Simulation summary

r2SCAN meta-GGA run on Si adatom on a MnP-type IrSi(011) surface whose outermost layer is silicon, bulk-terminated, minimum-surface-energy termination (remark: this method missed its lab check on pure metals' adatoms; the perfect crystal would probably distort at 0 K; the crystal distorts easily, so it may depend on the cell; may not be converged with the cell's size) finished: Q∥ (E_f + Em) for diffusion parallel to [100], stoichiometric crystal at 300 °C = 2.30 eV, Arrhenius activation energy for diffusion (formation + migration) at right angles to [100], stoichiometric material at 300 °C = 1.34 eV